Sc2GaAlSe6 (R3) by GGA-PBEsol => hole mass (harmonic mean over directions) 0.327 m_e, shear modulus (Hill average) 30.05 GPa, Young's modulus (Hill average) 75.69 GPa, elastic constant C11 102.1 GPa, elastic constant C12 37.52 GPa
orthorhombic Na2CuP (Cmcm, #63), ε_[100] = -1.2%, uniaxial by BLYP+D3 => hole mass (harmonic mean over directions) 0.599 m_e
orthorhombic Bi2O2ICl (Pmn21, #31) by PBE+D3(BJ) (remark: doubtful) => hole mass (harmonic mean over directions) 1.868 m_e
C3Si2 (R3m), +0.5% biaxial strain in the (0001) plane by GFN1-xTB (tight binding) => hole mass (harmonic mean over directions) 0.941 m_e
tetragonal HfZrO4 (P-4m2, #115), ε_[001] = +3%, uniaxial by GGA-PBE (remark: doubtful) => hole mass (harmonic mean over directions) 1.317 m_e
hexagonal Ga2SeS (P-6m2, #187), ε_[1-100] = -1%, uniaxial by optB88-vdW => hole mass (harmonic mean over directions) 0.292 m_e
tetragonal BaCaTi2O6 (P4/mmm, #123) by AM05 (remark: doubtful) => hole mass (harmonic mean over directions) 1.203 m_e
AlB4N5 (R3m), -2% biaxial strain in the (10-10) plane by GGA-PBEsol => hole mass (harmonic mean over directions) 0.989 m_e, energy relative to the unstrained cell 14.85 meV/atom, mean in-plane stress, positive in tension -17.86 GPa